r2SCAN gives orthorhombic Y<sub>3</sub>Ru<sub>3</sub>Zn<sub>8</sub> (Immm, No. 71) a CIE 1976 lightness of 83, a color coordinate a* of -1, a CIELAB b* of 4 and a chroma C* of 4. r2SCAN gives rhombohedral Y<sub>4</sub>Ru<sub>2</sub>CuZn (R-3m, No. 166) a CIE 1976 lightness of 75, a color coordinate a* of 2, a CIELAB b* of -1 and a chroma C* of 2. r2SCAN gives cubic Y<sub>2</sub>Bi<sub>2</sub>O<sub>7</sub> (Fd-3m, No. 227) a CIE 1976 lightness of 53, a color coordinate a* of -6, a CIELAB b* of 8 and a chroma C* of 10. r2SCAN predicts that monoclinic Mg<sub>3</sub>PtGa<sub>3</sub> (C2/m, No. 12) has a CIE 1976 lightness of 84, a color coordinate a* of 4, a CIELAB b* of 0.00 and a chroma C* of 4. r2SCAN predicts that orthorhombic Sm<sub>3</sub>Ir<sub>2</sub>Si<sub>2</sub> (Cmcm, No. 63) has a CIE 1976 lightness of 74, a color coordinate a* of 0.00, a CIELAB b* of 2 and a chroma C* of 3. r2SCAN predicts that Ti4SiN3 (P63/mmc) has a CIE 1976 lightness of 86, a color coordinate a* of -6, a CIELAB b* of 12 and a chroma C* of 13. r2SCAN predicts that Zr6WGa2 (P-62m) has a CIE 1976 lightness of 78, a color coordinate a* of 0.00, a CIELAB b* of 4 and a chroma C* of 4. r2SCAN predicts that orthorhombic YCo<sub>2</sub>RhSi<sub>2</sub> (Imma, No. 74) has a CIE 1976 lightness of 76, a color coordinate a* of 1, a CIELAB b* of 5 and a chroma C* of 5. r2SCAN predicts that cubic IrPtCuGa (F-43m, No. 216) has a CIE 1976 lightness of 78, a color coordinate a* of 1, a CIELAB b* of 1 and a chroma C* of 2. r2SCAN gives perovskite-type YRh3B (Pm-3m) a CIE 1976 lightness of 80, a color coordinate a* of 1, a CIELAB b* of -6 and a chroma C* of 6. r2SCAN gives cubic LaAu<sub>4</sub>Sn<sub>12</sub> (Im-3, No. 204) a CIE 1976 lightness of 86, a color coordinate a* of 1, a CIELAB b* of 0.00 and a chroma C* of 1. r2SCAN predicts that SrPd3Sn2 (P6/mmm) has a CIE 1976 lightness of 75, a color coordinate a* of 6, a CIELAB b* of 0.00 and a chroma C* of 6.